DFT results

## bond cleavage in isolated IrF$_2$(NH$_2$)⁻ giving IrF$_2$ + NH$_2$⁻
ωB97M-V//ωB97X-D3(BJ) results
remark: not checked against measurements
0 K dissociation energy: 3.90 eV

## SH elimination from gaseous Hf(SH)$_4$⁺ yielding Hf(SH)$_3$⁺
ωB97M-V//ωB97X-D3(BJ) results
remark: not checked against measurements
0 K dissociation energy: 1.88 eV

## the gas-phase dissociation Ge(tBu)Cl3⁻ → GeCl3 + tBu⁻
ωB97M-V//ωB97X-D3(BJ) results
remark: not checked against measurements
0 K dissociation energy: 4.48 eV

## gas-phase dissociation NbO(OMe)⁺ → NbO + OCH3⁺ (rearranged)
ωB97M-V//ωB97X-D3(BJ) results
remark: not checked against measurements
0 K dissociation energy: 4.37 eV

## the gas-phase dissociation Rh(C5Me5)(C2H4)⁻ → Rh(C2H4)⁻ + C5Me5
ωB97M-V//ωB97X-D3(BJ) results
remark: not checked against measurements; spin-contaminated
0 K dissociation energy: 3.62 eV

## gas-phase dissociation Ni(PMe3)⁺ → Ni⁺ + PMe3
ωB97M-V//ωB97X-D3(BJ) results
remark: not checked against measurements; unsure, as CCSD(T) disagrees; the double hybrid and the other functionals disagree
0 K dissociation energy: 3.35 eV

## the gas-phase dissociation SnMeCl3⁺ → SnMeCl2 + Cl⁺
ωB97M-V//ωB97X-D3(BJ) results
remark: not checked against measurements
0 K dissociation energy: 6.31 eV

## the gas-phase dissociation SiH(NHtBu)⁻ → SiH⁻ + NHtBu
ωB97M-V//ωB97X-D3(BJ) results
remark: not checked against measurements; more diffuse functions might bind the anion more; the ion is at best metastable
0 K dissociation energy: 3.16 eV

## I⁺ elimination from SiH$_3$I⁺ in vacuum to yield SiH$_3$
ωB97M-V//ωB97X-D3(BJ) results
remark: not checked against measurements
0 K dissociation energy: 4.00 eV

## gas-phase dissociation Ti(C5Me5)(OMe)3⁻ → Ti(OMe)3⁻ + C5Me5
ωB97M-V//ωB97X-D3(BJ) results
remark: not checked against measurements
0 K dissociation energy: 3.36 eV

## the gas-phase dissociation RuF(CO)3⁺ → RuF(CO)2⁺ + CO
ωB97M-V//ωB97X-D3(BJ) results
remark: not checked against measurements; a ground state's spin is unsure
0 K dissociation energy: 1.94 eV

## NH$_2$ neutral loss (SnF$_2$(NH$_2$)⁻ → SnF$_2$⁻, gas phase)
ωB97M-V//ωB97X-D3(BJ) results
remark: not checked against measurements
0 K dissociation energy: 3.20 eV

## reaction TiHF$_3$⁺(g, rearranged) → TiHF$_2$(g) + F⁺(g)
ωB97M-V//ωB97X-D3(BJ) results
remark: not checked against measurements
0 K dissociation energy: 13.88 eV

## the gas-phase dissociation ZrCpBr2⁺ → ZrCpBr⁺ + Br
ωB97M-V//ωB97X-D3(BJ) results
remark: not checked against measurements
0 K dissociation energy: 3.77 eV

## gas-phase dissociation AsHPh⁺ → AsPh + H⁺
ωB97M-V//ωB97X-D3(BJ) results
remark: not checked against measurements
0 K dissociation energy: 8.75 eV

## the gas-phase dissociation MnH(CO)⁺ → Mn(CO) + H⁺
ωB97M-V//ωB97X-D3(BJ) results
remark: not checked against measurements; a ligand is only loosely held, with no true bond
0 K dissociation energy: 8.87 eV